Computed values

Calculations on a pair made of a Nb-on-Hf substitution and a F interstitial in baddeleyite-type hafnia (charge -2, spin 1, about C1 symmetry, nucleus: Nb with 7 O at 2.07 to 2.33 Å, part of the defect and with the most spin) with DFT-HSE06 (remark: not checked against measurements) yield a C_Q(⁹³Nb) of -60.4 MHz and an EFG asymmetry parameter η of 0.71.

With r2SCAN on HSE06 geometries, we obtain for Nb on Ga's site in wurtzite GaN (P63mc) (charge +1, spin 1/2, about C1 symmetry, nucleus: Nb with 4 N at 1.98 to 2.05 Å, part of the defect and with the most spin) (remark: not checked against measurements) a C_Q(⁹³Nb) of -61.9 MHz.

With r2SCAN on HSE06 geometries, we obtain for Ga on Zr's site next to Nb on Zr's site in monoclinic ZrO2 (P21/c) (charge -1, spin 1/2, about C1 symmetry, nucleus: Nb with 7 O at 1.99 to 2.28 Å, part of the defect and with the most spin) (remark: not checked against measurements) a C_Q(⁹³Nb) of 118 MHz.